First-principles data

La2PdAgGe2 in P-6m2, (11-20) surface, 8.8 Å film; r²SCAN+D3(BJ)+SOC; N(E) within ~0.2 eV of E<sub>F</sub> 0.779 states/eV per atom
Ag<sub>3</sub>Cu<sub>2</sub>Al<sub>2</sub> in R3m, (11-20) facet, 4.2-Å-thick slab; PBEsol; N(E) within ~0.2 eV of E<sub>F</sub> 0.474 states/eV per atom
WNiAl in Cmmm, (010) facet, 14.7-Å-thick slab; HSE06; N(E) within ~0.2 eV of E<sub>F</sub> 0.541 states/eV per atom
SrRhZn in P4/nmm, (100) surface, 9.0 Å film; HSE03 (remark: doubtful); N(E) within ~0.2 eV of E<sub>F</sub> 0.285 states/eV per atom
Pu<sub>2</sub>Rh<sub>2</sub>In in P4/mbm; r²SCAN; N(E) within ~0.2 eV of E<sub>F</sub> 1.230 states/eV per atom; spin polarisation of the electronic states near the Fermi level 65.23 %; maximum atom-resolved spin moment 4.674 μB
Mo4Cr in I4/m, (110) surface, 14.6 Å film; LDA; N(E) within ~0.2 eV of E<sub>F</sub> 0.813 states/eV per atom
V<sub>9</sub>Ir in C2/m, (100) facet, 12.0-Å-thick slab; HLE17; N(E) within ~0.2 eV of E<sub>F</sub> 1.319 states/eV per atom
Ga<sub>2</sub>Sn<sub>2</sub>Bi in I4/mmm, (101) facet, 3.8-Å-thick slab; TASK; N(E) within ~0.2 eV of E<sub>F</sub> 0.482 states/eV per atom
MnPd<sub>2</sub>Ga in I4/mmm, (100) facet, 7.9-Å-thick slab; PBEsol; N(E) within ~0.2 eV of E<sub>F</sub> 0.555 states/eV per atom; maximum atom-resolved spin moment 4.199 μB
Hf<sub>4</sub>TiN<sub>5</sub> in I4/m, (001) facet, 6.7-Å-thick slab; r²SCAN; N(E) within ~0.2 eV of E<sub>F</sub> 0.324 states/eV per atom
MgScCuZn in F-43m; LDA; N(E) within ~0.2 eV of E<sub>F</sub> 0.547 states/eV per atom; average Fermi velocity 5.244 10⁵ m/s
Pd3AgTe in P21/m, (010) surface, 4.7 Å film; WC; N(E) within ~0.2 eV of E<sub>F</sub> 0.614 states/eV per atom
HfGe<sub>2</sub>BiO<sub>8</sub>, (100) surface slab, thickness ≈ 10 Å, Se substituted for the outermost O; r²SCAN (remark: doubtful); N(E) within ~0.2 eV of E<sub>F</sub> 0.134 states/eV per atom
Zr<sub>4</sub>GaSnC<sub>2</sub> in P-6m2, (11-20) facet, 5.0-Å-thick slab; r²SCAN (remark: doubtful); N(E) within ~0.2 eV of E<sub>F</sub> 0.689 states/eV per atom
Ta<sub>6</sub>Fe<sub>7</sub> mu phase, (10-11) facet, 8.2-Å-thick slab; r²SCAN; N(E) within ~0.2 eV of E<sub>F</sub> 0.920 states/eV per atom; spin polarisation of the electronic states near the Fermi level -3.51 %; maximum atom-resolved spin moment 3.059 μB
MgTiNi in P4/nmm, (100) surface, 7.5 Å film; LDA; N(E) within ~0.2 eV of E<sub>F</sub> 0.954 states/eV per atom
TaNb<sub>2</sub>W<sub>3</sub> in P4/mmm, (110) facet, 6.8-Å-thick slab; PBEsol; N(E) within ~0.2 eV of E<sub>F</sub> 0.954 states/eV per atom
Sr<sub>2</sub>Ni<sub>3</sub> in Immm, (100) facet, 8.4-Å-thick slab; HSE06; N(E) within ~0.2 eV of E<sub>F</sub> 0.621 states/eV per atom
Co3PdNi2 in P3m1; r²SCAN+rVV10; N(E) within ~0.2 eV of E<sub>F</sub> 0.916 states/eV per atom; spin polarisation of the electronic states near the Fermi level -67.23 %; maximum atom-resolved spin moment 2.058 μB
W<sub>4</sub>Mo in I4/m, (100) facet, 7.0-Å-thick slab; r²SCAN; N(E) within ~0.2 eV of E<sub>F</sub> 0.869 states/eV per atom
Ti<sub>2</sub>Rh<sub>3</sub>Cu in P-3m1, (10-10) facet, 7.4-Å-thick slab; rev-vdW-DF2; N(E) within ~0.2 eV of E<sub>F</sub> 0.805 states/eV per atom
Sc<sub>4</sub>NiCu<sub>3</sub> in P4/mmm, (110) facet, 4.5-Å-thick slab; HISS; N(E) within ~0.2 eV of E<sub>F</sub> 0.636 states/eV per atom
BaCu2Al in R-3m, (10-10) surface, 6.2 Å film; r²SCAN; N(E) within ~0.2 eV of E<sub>F</sub> 0.505 states/eV per atom
V<sub>8</sub>Pt in I4/mmm, (101) facet, 8.6-Å-thick slab; PBEsol; N(E) within ~0.2 eV of E<sub>F</sub> 1.213 states/eV per atom
Ta<sub>2</sub>NbAl<sub>2</sub> in P4/mbm, (101) facet, 12.4-Å-thick slab; TM; N(E) within ~0.2 eV of E<sub>F</sub> 0.520 states/eV per atom
Ti<sub>2</sub>Ga<sub>3</sub> in P4/m, (100) facet, 15.5-Å-thick slab; r²SCAN+SOC; N(E) within ~0.2 eV of E<sub>F</sub> 0.560 states/eV per atom
MgCuSb in P6<sub>3</sub>mc, (10-10) facet, 15.0-Å-thick slab; PBEsol; N(E) within ~0.2 eV of E<sub>F</sub> 0.196 states/eV per atom
CaNi4Si2 in I4/mcm, (101) surface, 5.1 Å film; PBEsol (remark: doubtful: the cells may differ in a second way, such as a distortion that only some of them made, so their differences needn't come from the stated change); N(E) within ~0.2 eV of E<sub>F</sub> 0.649 states/eV per atom
Y4CS3 in I4/mmm, (100) surface, 8.1 Å film; HSE06 (remark: doubtful); N(E) within ~0.2 eV of E<sub>F</sub> 0.194 states/eV per atom
Ni<sub>3</sub>Ge<sub>2</sub> in R-3m, (0001) facet, 12.2-Å-thick slab; r²SCAN; N(E) within ~0.2 eV of E<sub>F</sub> 0.593 states/eV per atom
YbAl3, (311) film, about 8 Å thick, with Pb for the outermost Al; r²SCAN; N(E) within ~0.2 eV of E<sub>F</sub> 1.015 states/eV per atom
Ti<sub>2</sub>NbCo<sub>3</sub> in Imma, (001) facet, 17.6-Å-thick slab; LDA; N(E) within ~0.2 eV of E<sub>F</sub> 0.852 states/eV per atom